α-cristobalite SiO2(101) surface with 4.9 single silanol groups per nm², band of the B-O stretch of O bonded to B and Si (mixed with the symmetric B-O stretch of OH bonded to B; one mode per cell) at the reacting site before the step B-O-H* + HfCl4 → B-O-HfCl3* + HCl (earlier: BCl3 binds at O-H and loses Cl as HCl, then H2O replaces the grafted group's Cl with OH, releasing HCl (twice)), 1.6 nm² per periodic cell by DFT-PBEsol (remark: not checked against measurements; rough, from few k-points) → in-plane IR intensity per cell (x + y) 330 km/mol
H-terminated Si(110) (apart from the reaction site), band of the rock of CH3 bonded to Si (mixed with the wag of SiH2 bonded to C and Ge; 2 modes per cell) at the reacting site after the step SiH3CH3(g) → SiH2CH3* + H* (at two bonded surface atoms (bare Ge and bare Ge)), 1.3 nm² per periodic cell by DFT-PBEsol (remark: not checked against measurements; the product may have lower forms) → IR intensity per cell from the dynamic dipole normal to the surface 93 km/mol
amorphous InGaZnO4 with 6.9 OH/nm², band of the bend of OH bonded to Ga (the higher in wavenumber of 2 such; one mode per cell) at the reacting site before the step O-H* + Si(OEt)4 → O-Si(OEt)3* + EtOH, 1.2 nm² per periodic cell by r²SCAN+rVV10 (remark: not checked against measurements; one small patch, and a learned potential made the glass) → IR intensity per cell from the dynamic dipole normal to the surface 19 km/mol